Computed values

compound	symmetry	system	functional	remark	result	observed
CBr3F3Ge	C2/m	-	HSE06+D3	-	lattice constant a 12.59 Å; lattice constant b 9.746 Å; lattice constant c 6.845 Å; density 3.018 g/cm³; mean distance to the nearest neighbour 1.774 Å; β of the conventional cell 91.42 °	-
Mn3Co2PtNi2	Fmm2	-2.4% biaxial strain in the (001) plane	DFT-PBEsol	doubtful	lattice constant a 6.881 Å; lattice constant b 6.952 Å; lattice constant c 7.464 Å; density 11.07 g/cm³; mean distance to the nearest neighbour 2.433 Å; shortest distance from Pt to its first shell of neighbours 2.445 Å	-
ScZr2Rh4Zn	R-3m	-	DFT (r2SCAN)	-	lattice constant a 4.514 Å; lattice constant c 22.19 Å; density 8.965 g/cm³; mean distance to the nearest neighbour 2.728 Å	-
Sc5SiSe4S	C2/m	-1% biaxial strain in the (001) plane	DFT (r2SCAN)	-	lattice constant a 11.97 Å; lattice constant b 5.395 Å; lattice constant c 7.640 Å; density 4.254 g/cm³; mean distance to the nearest neighbour 2.641 Å; shortest distance from Si to its first shell of neighbours 2.638 Å	-
cinnabar (HgS)	-	-1.5% biaxial strain in the (11-20) plane	HSE06+D3	doubtful: two programs disagree under rev-vdW-DF2	lattice constant a 4.240 Å; longest distance from Hg to its first shell of neighbours 2.369 Å	unstrained HgS (cinnabar type (B9), P3121): a = 4.16, c = 9.52 Å
BaMgZn2	R3m	-	DFT (r2SCAN)	-	lattice constant a 4.501 Å; lattice constant c 18.78 Å; density 4.419 g/cm³; mean distance to the nearest neighbour 2.872 Å; shortest distance from Zn to its first shell of neighbours 2.600 Å; longest distance from Zn to its first shell of neighbours 2.792 Å	-
HfRhIn5	P4/mmm	at 2 GPa	DFT (r2SCAN)	-	lattice constant a 4.538 Å; lattice constant c 7.187 Å; density 9.597 g/cm³; mean distance to the nearest neighbour 2.824 Å; shortest distance from Rh to its first shell of neighbours 2.716 Å; longest distance from Rh to its first shell of neighbours 2.716 Å	-
WInOBr4	C2/m	-4.5% biaxial strain in the (100) plane	rev-vdW-DF2	-	lattice constant a 13.23 Å; lattice constant b 3.637 Å; lattice constant c 7.367 Å; density 6.198 g/cm³; mean distance to the nearest neighbour 2.422 Å; shortest distance from W to its first shell of neighbours 1.818 Å	-
Ru2AgCu4	R3m	+2.25% biaxial strain in the (0001) plane	DFT (r2SCAN)	-	lattice constant a 2.702 Å; lattice constant c 44.67 Å; density 9.954 g/cm³; mean distance to the nearest neighbour 2.569 Å; shortest distance from Ru to its first shell of neighbours 2.603 Å; longest distance from Ru to its first shell of neighbours 2.880 Å	-
TaW6Ru	P4/mmm	-	DFT (r2SCAN)	-	lattice constant a 4.479 Å; lattice constant c 6.329 Å; density 18.12 g/cm³; mean distance to the nearest neighbour 2.739 Å	-
MgLa2TaO6	R-3	-	DFT (r2SCAN)	-	lattice constant a 5.760 Å; lattice constant c 13.25 Å; density 7.579 g/cm³; mean distance to the nearest neighbour 2.113 Å; shortest distance from La to its first shell of neighbours 2.425 Å; longest distance from La to its first shell of neighbours 2.425 Å	-
Mn3CoGa4	P4/mmm	-	DFT-PBEsol	-	lattice constant a 2.722 Å; lattice constant c 13.62 Å; density 8.271 g/cm³; mean distance to the nearest neighbour 2.552 Å; shortest distance from Ga to its first shell of neighbours 2.468 Å; longest distance from Ga to its first shell of neighbours 2.722 Å	-